Formula; System; Functional; Remark; Result
thermal ALD of Al3Sc on Al/Sc-terminated Al3Sc(111) from ScCp3, then AlI3, then H2; doses: 10 Pa for 2 s then 100 Pa for 10 s then 100 Pa for 10 s, with 5 s purges; a mean-field microkinetic model on rev-vdW-DF2 (worse than guessing on published processes); "this model missed its lab check; the precursor already loosens a ligand as it lands; the model has no sink for the precursor's carbon, so any that stays limits growth; etching, with solid C favoured; that may be false, as this functional puts deposition too far uphill; the amount may depend on the film's assumed reach"; "net Al loading per cycle at T = 400 °C -11 atoms/nm²; net Sc loading per cycle at T = 400 °C -3.8 atoms/nm²"
clean Cu(111) vs. amorphous SiO2 with 4.1 OH/nm²; "initial uptake of MoCl5 after the inhibitor (dimethylamino)trimethylsilane (100 Pa; a full layer wherever it stays), p_precursor = 10 Pa"; transition-state theory on r²SCAN+rVV10 (no better than guessing on published processes); "this method missed its lab check on sticking probabilities; first steps on ideal surfaces, not a film's selectivity; one patch of a glass that a learned potential made; the slab has a lower form; this approach missed its lab check on selectivity"; lg of the substrate-to-substrate uptake rate ratio, Cu(111) divided by SiO2, T = 250 °C 16.2